DFT results

Within r²SCAN, antifluorite lithium selenide is found to have a r2SCAN gap without the coupling of 3.48 eV.
Al<sub>2</sub>MnZr<sub>6</sub> in #189 was studied in r²SCAN, where its magnetic moment equals 0.00 μB per atom.
ZnAuNiTi in #216 was studied in r²SCAN, where its absorption of a small sphere in water (400 to 700 nm) equals 13 μm²/μm³ and its absorption of a small sphere in water (700 to 1350 nm) equals 7.6 μm²/μm³.
Cd<sub>2</sub>At<sub>3</sub>Br in #25 was studied in r²SCAN+rVV10, where its formation energy equals -0.60 eV per atom.
Within r²SCAN, Pd<sub>2</sub>IrBa<sub>6</sub> in #58 is found to have a magnetisation of 0.013 T and a spin polarisation at Fermi level of -25 %.
Within r²SCAN, Al<sub>3</sub>Co<sub>4</sub>Fe in #123 is found to have a nearest neighbours (Fe–Co) of 2.43 Å and a nearest neighbours (Co–Al) of 2.45 Å.
Within r²SCAN, RuK<sub>2</sub>Rb<sub>2</sub>O<sub>4</sub> in #12 is found to have an energy above hull of 11 meV/atom, a cohesive energy of 3.69 eV/atom and a density of 3.81 g/cm³.
Sn<sub>6</sub>Pt<sub>2</sub>Pd in #164 was studied in r²SCAN, where its calculated band gap with spin-orbit coupling equals 0.00 eV.
Within r²SCAN+rVV10 shifted to the HSE06 gap, K2YbI4 in I4/mmm is found to have a refractive index at 589 nm (across c) of 1.80 and a refractive index at 589 nm (along c) of 1.76.
Pd<sub>6</sub>RhNb<sub>2</sub> in #12 was studied in r²SCAN, where its mean Bader basin volume (Nb) equals 12.8 Å³, its mean Bader basin volume (Rh) equals 15.7 Å³ and its mean Bader basin volume (Pd) equals 16.0 Å³.
C13H7CdNO5 in P-1 was studied in r²SCAN+rVV10, where its electrons per atom (filled shells, C 2p) equals 2.6, its band centre from the valence band top (filled shells, C 2p) equals -5.16 eV, its electrons per atom (filled shells, O 2p) equals 4.8 and its band centre from the valence band top (filled shells, O 2p) equals -3.20 eV.
Within r²SCAN+rVV10, C24H46Cl2P2Pd in P-1 is found to have an energy above hull of 54 meV/atom, a cohesive energy of 4.29 eV/atom and a density of 1.53 g/cm³.